First-principles data

the aqueous cleavage of the Ta-N bond of TaO(OH)2-NHTaO(OH)2 (a cluster model of the oxidised surface of a nitride of Ta) by H2O2 (keeping its O-O bond), 3 further explicit waters, etchant at 1 mol/L, a path on which the metal first binds the new group by ωB97M-V/C-PCM//B3LYP-D4 (remark: this method missed its lab check; no saddle was found, so a constrained structure stands in for it; includes the metal's uptake of water; the metal may hold too few waters; forms with a further bridge, which can be much lower, were left out) -> Gibbs free energy of TS3 (Ta-N bond cleavage) relative to the separated reactants at 25 °C -90.1 kJ/mol
Si–C bond cleavage in the SiC or SiCO cluster model Si(CH2SiH3)2(OH)-CH2SiH3 by HF in aqueous solution, dissociative reaction path, 1 M etchant, 3 added explicit waters by r2SCAN-D4/SMD//B3LYP-D4 (remark: this method missed its lab check; no saddle was found, so a constrained structure stands in for it) -> relative Gibbs energy of transition state 3 (Si-F formation and 3 H transfers, separated reactants = 0, 25 °C) 116.7 kJ/mol
OH⁻ attack on a Si(NH2)3-N(CH3)SiH3 cluster representing SiCN with Si–N bond rupture in aqueous medium, 3 added explicit waters, c(etchant) = 1 mol/L, along the associative path by r2SCAN-D4/SMD//B3LYP-D4 (remark: this method missed its lab check; in ωB97M-V/SMD it lies below a neighboring minimum, so is no barrier from that side) -> Gibbs free energy change at 25 °C from the isolated reactants to the third transition state (transfer of hydrogen) 40.6 kJ/mol
aqueous-phase Si–O hydrolysis of the borosilicate glass model SiF3–OB(OH)2 with H3O⁺ as the acid, 3 added explicit waters, c(etchant) = 1 mol/L, along the associative path by ωB97M-V/SMD//B3LYP-D4 (remark: this method missed its lab check; in ωB97M-V/SMD it lies below a neighboring minimum, so is no barrier from that side; probably too high, as the hydronium must stay beside the bond) -> Gibbs free energy change at 25 °C from the isolated reactants to the third transition state (transfer of hydrogen) 48.9 kJ/mol
acetic acid-assisted cleavage of the Si-Si bond in the Si model cluster Si(SiH3)F2-SiH3 by HF in water, associative route in 1 M pre-associated etchant with 3 extra explicit solvent waters by PBE0-D3(BJ)/SMD//B3LYP-D4 (remark: this method missed its lab check; in ωB97M-V/SMD it lies below a neighboring minimum, so is no barrier from that side) -> Gibbs energy ΔG of transition state 3 (involving 2 hydrogen transfers) at 25 °C referenced to the reactants at infinite separation 71.3 kJ/mol
the aqueous cleavage of the Si-N bond of Si(NHSiH3)(NH2)2-NHSiH3 (a cluster model of silicon nitride) by water (helped by H3PO4), 3 further explicit waters, etchant at 1 mol/L, associative path by PBE0-D3(BJ)/SMD//B3LYP-D4 (remark: this method missed its lab check; in ωB97M-V/SMD it lies below a neighboring minimum, so is no barrier from that side) -> Gibbs energy ΔG of transition state 3 (involving 2 hydrogen transfers) at 25 °C referenced to the reactants at infinite separation -4.8 kJ/mol, free energy of the H-transfer transition state TS4 relative to the isolated reactants at 25 °C -35.1 kJ/mol, free energy of the fifth transition state (hydrogen transfer) with respect to the isolated reactants at 25 °C -27.0 kJ/mol
the aqueous cleavage of the Si-O bond of Si(CH=CH2)(OH)2-OSiH3 (a cluster model of a low-k film or a silane's monolayer) by HF with H3O⁺, 3 further explicit waters, etchant at 1 mol/L, its parts already together, associative path by ωB97M-V/C-PCM//B3LYP-D4 (remark: this method missed its lab check; in ωB97M-V/SMD it lies below a neighboring minimum, so is no barrier from that side) -> Gibbs free energy of TS3 (Si-O bond cleavage) relative to the separated reactants at 25 °C 33.4 kJ/mol
OH⁻-induced Si–N scission of Si(OSiH3)3-NHSiH3 (SiON cluster model) in water, 3 added explicit waters, c(etchant) = 1 mol/L, along the associative path by r2SCAN-D4/SMD//B3LYP-D4 (remark: this method missed its lab check; in ωB97M-V/SMD it lies below a neighboring minimum, so is no barrier from that side) -> TS3 free energy vs. free reactants (H transfer with Si-N bond rupture, 25 °C) 12.3 kJ/mol
H3PO4-mediated Si–O bond hydrolysis in Si(OSiH3)(OH)F–OSiH3 (SiO2 cluster model) in water, 3 added explicit waters, c(etchant) = 1 mol/L, along the associative path by PBE0-D3(BJ)/SMD//B3LYP-D4 (remark: this method missed its lab check; in ωB97M-V/SMD it lies below a neighboring minimum, so is no barrier from that side) -> Gibbs free energy change at 25 °C from the isolated reactants to the third transition state (transfer of hydrogen) 48.9 kJ/mol, ΔG(TS4) vs. separated reactants (Si–O cleavage, 25 °C) 54.3 kJ/mol
cleavage of the Si–O bond by HF in water for the Si(OH)F2-OSi(OH)3 cluster model of SiO2, 3 added explicit waters, c(etchant) = 1 mol/L, along the associative path by r2SCAN-D4/SMD//B3LYP-D4 (remark: this method missed its lab check; in ωB97M-V/SMD it lies below a neighboring minimum, so is no barrier from that side) -> Gibbs free energy of TS3 (Si-O bond cleavage) relative to the separated reactants at 25 °C 23.3 kJ/mol
the aqueous cleavage of the Si-O bond of Si(OH)F2-OSiH3 (a cluster model of SiO2) by HF2⁻ with NH4⁺, 3 further explicit waters, etchant at 1 mol/L, its parts already together, associative path by r2SCAN-D4/SMD//B3LYP-D4 (remark: this method missed its lab check; in ωB97M-V/SMD it lies below a neighboring minimum, so is no barrier from that side) -> Gibbs energy ΔG of transition state 3 (involving 2 hydrogen transfers) at 25 °C referenced to the reactants at infinite separation -6.3 kJ/mol, free energy of the H-transfer transition state TS4 relative to the isolated reactants at 25 °C -5.3 kJ/mol
cleavage of the Sc–N bond by H3PO4 in water for the Sc(OH)2(H2O)-NHSc(OH)2(H2O) cluster model of ScN, 3 additional explicit waters, etchant concentration 1 mol/L, via initial coordination of the entering group to the metal by LC-ωPBE-D3(BJ)/SMD//B3LYP-D4 (remark: this method missed its lab check; no saddle was found, so a constrained structure stands in for it; includes the metal's uptake of water; the metal may hold too few waters; forms with a further bridge, which can be much lower, were left out) -> Gibbs free energy of TS3 (Sc-N bond cleavage) relative to the separated reactants at 25 °C -80.1 kJ/mol
cleavage of the Si–N bond of Si(NH2)2-NH in cyclic Si(NH2)2NH(SiH2NH)2, a cluster model for silicon nitride, by aqueous OH⁻, 3 added explicit waters, c(etchant) = 1 mol/L, along the associative path by PBE0-D3(BJ)/SMD//B3LYP-D4 (remark: this method missed its lab check; in ωB97M-V/SMD it lies below a neighboring minimum, so is no barrier from that side) -> Gibbs free energy change at 25 °C from the isolated reactants to the third transition state (transfer of hydrogen) 58.2 kJ/mol
aqueous cleavage of the Si-O bond of Si(OH)2(O⁻)-OSiH3 (a cluster model of SiO2 in an alkali) by HF with H3O⁺, associative route in 1 M pre-associated etchant with 3 extra explicit solvent waters by PBE0-D3(BJ)/SMD//B3LYP-D4 (remark: this method missed its lab check; in ωB97M-V/SMD it lies below a neighboring minimum, so is no barrier from that side) -> Gibbs free energy of TS3 (Si-O bond cleavage) relative to the separated reactants at 25 °C -49.5 kJ/mol
the aqueous cleavage of the Hf-O bond of Hf(OH)3-OSi(OH)3 (a cluster model of a silicate of Hf) by HCl, 3 further explicit waters, etchant at 1 mol/L, its parts already together, a path on which the metal first binds the new group by LC-ωPBE-D3(BJ)/SMD//B3LYP-D4 (remark: this method missed its lab check; no saddle was found, so a constrained structure stands in for it; includes the metal's uptake of water; the metal may hold too few waters; forms with a further bridge, which can be much lower, were left out) -> Gibbs free energy of TS3 (Hf-O bond cleavage) relative to the separated reactants at 25 °C -13.3 kJ/mol
aqueous H2O2 oxidation, with NH3 participating, of the Ge–Si bond in a cluster mimicking SiGe (GeH2(SiH3)-SiH3), 3 more explicit waters, c(etchant) = 1 mol/L, etchant preassembled, oxidation in multiple steps by r2SCAN-D4/SMD//B3LYP-D4 (remark: this method missed its lab check; the vibrations don't confirm a saddle) -> Gibbs energy of the third transition state relative to the separated reactants (Ge-O forms, O-O breaks and 2 H transfers, 25 °C) 76.4 kJ/mol
the aqueous cleavage of the In-As bond of InCl2(H2O)-AsH2 (a cluster model of InAs) by HCl, 3 further explicit waters, etchant at 1 mol/L, its parts already together, a path on which the metal first binds the new group by ωB97M-V/C-PCM//B3LYP-D4 (remark: this method missed its lab check; in ωB97M-V/SMD it lies below a neighboring minimum, so is no barrier from that side; the vibrations don't confirm a saddle; includes the metal's uptake of water; the metal may hold too few waters) -> Gibbs free energy of TS3 (In-As bond cleavage) relative to the separated reactants at 25 °C -8.9 kJ/mol
water-induced Si–O bond scission in aqueous Si(OSiH3)2F-OSiH3 (a molecular model of SiO2), model with 3 extra explicit waters, reacting associatively in pure water by PBE0-D3(BJ)/SMD//B3LYP-D4 (remark: this method missed its lab check; in ωB97M-V/SMD it lies below a neighboring minimum, so is no barrier from that side) -> Gibbs free energy change at 25 °C from the isolated reactants to the third transition state (transfer of hydrogen) 51.5 kJ/mol
aqueous cleavage of the Si-O bond of SiF3-OSi(CH3)3 (a cluster model of a silylated oxide or low-k film) by H3PO4, 3 added explicit waters, c(etchant) = 1 mol/L, along the associative path by ωB97M-V/C-PCM//B3LYP-D4 (remark: this method missed its lab check; in ωB97M-V/SMD it lies below a neighboring minimum, so is no barrier from that side) -> Gibbs free energy change at 25 °C from the isolated reactants to the third transition state (transfer of hydrogen) 28.5 kJ/mol
the aqueous cleavage of the Si-O bond of SiH3-OSiH3 (a cluster model of hydrogen silsesquioxane) by HF, 3 further explicit waters, etchant at 1 mol/L, associative path by LC-ωPBE-D3(BJ)/SMD//B3LYP-D4 (remark: this method missed its lab check; no saddle was found, so a constrained structure stands in for it) -> Gibbs free energy of TS3 (Si-O bond cleavage) relative to the separated reactants at 25 °C 29.9 kJ/mol
hydrolytic Si–O cleavage facilitated by aqueous F⁻ in a Si(OSiH3)2(OH)-OSiH3 cluster representing SiO2, 3 added explicit waters, c(etchant) = 1 mol/L, along the associative path by ωB97M-V/SMD//B3LYP-D4 (remark: this method missed its lab check; in ωB97M-V/SMD it lies below a neighboring minimum, so is no barrier from that side) -> Gibbs free energy change at 25 °C from the isolated reactants to the third transition state (transfer of hydrogen) 58.5 kJ/mol
the aqueous cleavage of the Si-N bond of Si(NH2)3-NHSiF3 (a cluster model of silicon nitride) by HF2⁻, 3 further explicit waters, etchant at 1 mol/L, associative path by ωB97M-V/C-PCM//B3LYP-D4 (remark: this method missed its lab check; in ωB97M-V/SMD it lies below a neighboring minimum, so is no barrier from that side) -> TS3 free energy vs. free reactants (H transfer with Si-N bond rupture, 25 °C) 56.9 kJ/mol
aqueous-phase scission of the silicon–nitrogen bond in Si(CH3)(OH)2-NHSiH3 (a molecular model for SiCN) by the F⁻ ion, 3 added explicit waters, c(etchant) = 1 mol/L, along the associative path by ωB97M-V/SMD//B3LYP-D4 (remark: this method missed its lab check; in ωB97M-V/SMD it lies below a neighboring minimum, so is no barrier from that side) -> TS3 free energy vs. free reactants (H transfer with Si-N bond rupture, 25 °C) 65.6 kJ/mol
Si–O bond cleavage in SiF3-OSi(OH)3 (SiO2 cluster model) by HF with HCl in aqueous solution, associative route in 1 M pre-associated etchant with 3 extra explicit solvent waters by ωB97M-V/SMD//B3LYP-D4 (remark: this method missed its lab check; in ωB97M-V/SMD it lies below a neighboring minimum, so is no barrier from that side) -> Gibbs free energy change at 25 °C from the isolated reactants to the third transition state (transfer of hydrogen) 13.3 kJ/mol
aqueous cleavage of the Si-O bond of Si(OSi(OH)3)(OH)2-OSi(OH)3 (a cluster model of SiO2) by water, model with 3 extra explicit waters, reacting associatively in pure water by r2SCAN-D4/SMD//B3LYP-D4 (remark: this method missed its lab check; in ωB97M-V/SMD it lies below a neighboring minimum, so is no barrier from that side; a structure keeps a stray imaginary mode) -> Gibbs free energy of TS3 (Si-O bond cleavage) relative to the separated reactants at 25 °C 63.7 kJ/mol
aqueous cleavage of the In-O bond of In(OH)2(H2O)-OSn(OH)3 (a cluster model of an oxide of In, Ga, Zn or Sn, such as IGZO or ITO) by HF2⁻, 3 additional explicit waters, etchant concentration 1 mol/L, via initial coordination of the entering group to the metal by LC-ωPBE-D3(BJ)/SMD//B3LYP-D4 (remark: this method missed its lab check; in ωB97M-V/SMD it lies below a neighboring minimum, so is no barrier from that side; includes the metal's uptake of water; the metal may hold too few waters; forms with a further bridge, which can be much lower, were left out) -> Gibbs free energy of TS3 (In-O bond cleavage) relative to the separated reactants at 25 °C -68.0 kJ/mol
Si–Si bond rupture in aqueous medium with F⁻ as the etching species (silicon represented by the cluster SiH(SiH3)(OH)–SiH3), 3 added explicit waters, c(etchant) = 1 mol/L, along the associative path by PBE0-D3(BJ)/SMD//B3LYP-D4 (remark: this method missed its lab check; in ωB97M-V/SMD it lies below a neighboring minimum, so is no barrier from that side) -> Gibbs free energy change at 25 °C from the isolated reactants to the third transition state (transfer of hydrogen) 51.0 kJ/mol
scission of the germanium–oxygen bond in GeF3-OSiH3 (a molecular model for the oxide of SiGe) by HCl in water, associative route in 1 M pre-associated etchant with 3 extra explicit solvent waters by r2SCAN-D4/SMD//B3LYP-D4 (remark: this method missed its lab check; in ωB97M-V/SMD it lies below a neighboring minimum, so is no barrier from that side) -> Gibbs free energy change at 25 °C from the isolated reactants to the third transition state (transfer of hydrogen) -46.0 kJ/mol, free energy of the H-transfer transition state TS4 relative to the isolated reactants at 25 °C -30.0 kJ/mol
scission of the Si-N bond of Si(NH2)2(OH)-NHSiH3 (a Si3N4 model cluster) by NH2O⁻ in aqueous solution, 3 added explicit waters, c(etchant) = 1 mol/L, along the associative path by PBE0-D3(BJ)/SMD//B3LYP-D4 (remark: this method missed its lab check; in ωB97M-V/SMD it lies below a neighboring minimum, so is no barrier from that side) -> Gibbs free energy of TS3 (Si-N bond cleavage) relative to the separated reactants at 25 °C 52.3 kJ/mol
cleavage of the Ga–P bond by HF in water for the Ga(OH)2(H2O)-PH2 cluster model of GaP, 3 additional explicit waters, etchant concentration 1 mol/L, via initial coordination of the entering group to the metal by ωB97M-V/C-PCM//B3LYP-D4 (remark: this method missed its lab check; in ωB97M-V/SMD it lies below a neighboring minimum, so is no barrier from that side; includes the metal's uptake of water; the metal may hold too few waters) -> Gibbs free energy of TS3 (Ga-P bond cleavage) relative to the separated reactants at 25 °C -33.0 kJ/mol
Si-H bond cleavage in Si(GeH3)2(OH)-H (a cluster model of SiGe) by F⁻ in aqueous solution, 3 added explicit waters, c(etchant) = 1 mol/L, along the associative path by ωB97M-V/C-PCM//B3LYP-D4 (remark: this method missed its lab check; in ωB97M-V/SMD it lies below a neighboring minimum, so is no barrier from that side) -> Gibbs energy ΔG of transition state 3 (involving 2 hydrogen transfers) at 25 °C referenced to the reactants at infinite separation 76.5 kJ/mol
Si-N cleavage reaction in the SiN_x wet etch by aqueous H3PO4 (model cluster Si(NH2)3-NHSi(OH)3), 3 added explicit waters, c(etchant) = 1 mol/L, along the associative path by ωB97M-V/SMD//B3LYP-D4 (remark: this method missed its lab check; in ωB97M-V/SMD it lies below a neighboring minimum, so is no barrier from that side) -> Gibbs free energy change at 25 °C from the isolated reactants to the third transition state (transfer of hydrogen) -43.5 kJ/mol